We ran DFT (PBEsol) on the (110) surface of TiMoN (I41md) (7.4 Å film) and found that its work function φ is 3.57 eV.